Computed values

| compound | symmetry | system | method | strain ε of the layer when freed from the bulk [%] | bulk interlayer spacing [Å] | minimum interlayer atom–atom distance [Å] |
|---|---|---|---|---|---|---|
| SrCaNiZn | R3m | - | r2SCAN+rVV10 | 0.9 | 7.53 | 4.33 |
| TaBTe | R-3m | - | r2SCAN+rVV10 | 0.0 | 10.60 | 4.03 |
| Ta2NiS4 | P-3m1 | - | r2SCAN+rVV10 | 0.0 | 11.99 | 3.55 |
| Cd3ZnCl8 | R-3m | - | r2SCAN+rVV10 | -0.2 | 5.83 | 3.62 |
| ordered Zr0.25Ti0.75Se2 | R-3m | - | r2SCAN+rVV10 | 0.0 | 6.29 | 3.78 |
| V2CS2 | P-3m1 | - | r2SCAN+rVV10 | 0.0 | 8.41 | 3.58 |
| PdGe2Te4 | R-3m | - | r2SCAN+rVV10 | 0.0 | 13.18 | 4.04 |
| Ba4O3 | R-3m | - | r2SCAN+rVV10 | 0.0 | 13.53 | 4.84 |
| BaBi2As2 | R-3m | - | r2SCAN+rVV10 | -2.0 | 8.42 | 3.52 |
| Rh2AsTe | P4mm | - | r2SCAN+rVV10 | 0.0 | 5.53 | 3.78 |
| TaPtS5 | Cmcm | - | r2SCAN+rVV10 | 0.0 | 6.03 | 3.64 |
| tantalum disulphide | R3m | layer: kind 1 of 2 | r2SCAN+rVV10 | 0.8 | 6.00 | 3.49 |
| NbTeSe | R3m | - | r2SCAN+rVV10 | 0.0 | 6.69 | 3.82 |
| BaZn | R-3m | - | r2SCAN+rVV10 | 0.0 | 8.30 | 4.90 |
| InGe6Se8 | R-3 | - | r2SCAN+rVV10 | -1.1 | 5.11 | 3.45 |
| Ti2TaS6 | P-31m | - | r2SCAN+rVV10 | 0.0 | 5.82 | 3.51 |
| AgSn2Te4 | R-3m | - | r2SCAN+rVV10 | -0.5 | 13.47 | 3.92 |
| SnNb4Se8 | C2/m | - | r2SCAN+rVV10 | 0.0 | 13.84 | 3.57 |
| AsTeCl | P3m1 | - | r2SCAN+rVV10 | 0.0 | 6.11 | 3.64 |
| TaP2Se6 | R3 | - | r2SCAN+rVV10 | 0.4 | 6.48 | 3.74 |
| MnGe2Te4 | R-3m | - | r2SCAN+rVV10 | 0.0 | 13.77 | 4.04 |